Computed values

According to HSE06 hybrid DFT, osmium on the silicon site (Os_{Si}) in β-Si₃N₄ (charge +2, spin 1, about Cs symmetry, nucleus: Os with 4 N at 1.81 to 1.89 Å, part of the defect and with the most spin) (remark: transition-metal guests' couplings missed their lab check; the ground state is unsure; the orbital term is left out, and may be large; the isotropic part lacks core polarization; in a test radical the isotropic part was over 25% off the all-electron value) has a dipolar hyperfine coupling constant T of ¹⁸⁹Os (A∥ = A_iso + 2T) of -21.7 MHz.
At the PBEsol on HSE06 geometries level, osmium on the titanium site (Os_{Ti}) in rutile (TiO₂) (charge +3, spin 1/2, about D2h symmetry, nucleus: Os with 6 O at 1.84 to 1.88 Å, part of the defect and with the most spin) (remark: transition-metal guests' couplings missed their lab check; the orbital term is left out, and may be large; the isotropic part lacks core polarization) shows a dipolar hyperfine coupling constant T of ¹⁸⁹Os (A∥ = A_iso + 2T) of -75.2 MHz.